Calculated properties

| Crystal | Case | Method | Remark | Thermochemical threshold energy at 0 K [eV] |
|---|---|---|---|---|
| gas-phase dissociative electron attachment e⁻ + ZrCl3(dmp) → ZrCl3⁻ + dmp | dmp: 3-dimethylaminopropyl | PBE0-D3(BJ)//ωB97X-D3(BJ) | not checked against measurements; a ground state's spin is unsure | 2.35 |
| RuF2(NH2) + F⁻ channel of DEA to gaseous RuF3(NH2) | - | r²SCAN-D4//ωB97X-D3(BJ) | not checked against measurements; a ground state's spin is unsure | 0.79 |
| O⁻ + VBr2⁺ ion-pair channel of gas-phase VOBr2 under electron impact | - | CCSD(T)//ωB97X-D3(BJ) | not checked against measurements; some of this molecule's thresholds have a large triples correction | 13.54 |
| gas-phase dissociative electron attachment e⁻ + Ga(EtCp)Me → GaMe + EtCp⁻ | - | r²SCAN-D4//ωB97X-D3(BJ) | not checked against measurements | -0.29 |
| gas-phase ion-pair formation e⁻ + GaMe2Ph → GaMePh⁺ + CH3⁻ + e⁻ | - | r²SCAN-D4//ωB97X-D3(BJ) | not checked against measurements | 9.04 |
| gas-phase dissociative ionization e⁻ + 1-C4H8 → C2H5⁺ + C2H3 + 2 e⁻ | parent molecule: 1-butene | ωB97M-V//ωB97X-D3(BJ) | - | 12.24 |
| LaBr2 + Br⁻ channel of DEA to gaseous LaBr3 | - | ωB97M-V//ωB97X-D3(BJ) | not checked against measurements | 1.46 |
| gas-phase dissociative ionization e⁻ + WF5(SMe) → WF5 + SMe⁺ + 2 e⁻ | - | ωB97M-V//ωB97X-D3(BJ) | not checked against measurements | 11.32 |
| H⁺ fragment ion production via e⁻ + SiH2(OH)2 → SiH(OH)2 + H⁺ + 2e⁻ in the gas phase | - | r²SCAN-D4//ωB97X-D3(BJ) | not checked against measurements | 17.41 |
| gas-phase dissociative electron attachment e⁻ + Mg(thd)2 → Mg(thd) + thd⁻ | thd: 2,2,6,6-tetramethyl-3,5-heptanedionato | r²SCAN-D4//ωB97X-D3(BJ) | not checked against measurements | 2.59 |
| ZrF(OH)2 + F⁻ channel of DEA to gaseous ZrF2(OH)2 | - | CCSD(T)//ωB97X-D3(BJ) | not checked against measurements | 3.38 |
| gas-phase dissociative electron attachment e⁻ + Sn(allyl)Cl3 → SnCl3 + allyl⁻ | - | B2GP-PLYP-D3(BJ)//ωB97X-D3(BJ) | not checked against measurements | 1.81 |
| the gas-phase dissociative electron attachment e⁻ + B(OEt)3 → B(OEt)2⁻ + OEt | - | PBE0-D3(BJ)//ωB97X-D3(BJ) | not checked against measurements; a structure keeps a stray imaginary mode | 5.15 |
| Cl⁺ fragment ion production via e⁻ + ScCl2(NCO) → ScCl(NCO) + Cl⁺ + 2e⁻ in the gas phase | - | ωB97M-V//ωB97X-D3(BJ) | not checked against measurements | 18.18 |
| gas-phase ion-pair formation e⁻ + CoCp(NH3) → Co(NH3)⁺ + Cp⁻ + e⁻ | - | r²SCAN-D4//ωB97X-D3(BJ) | not checked against measurements | 8.02 |
| gas-phase dissociative ionization e⁻ + SbMe → Sb + CH3⁺ + 2 e⁻ | - | ωB97M-V//ωB97X-D3(BJ) | not checked against measurements | 11.86 |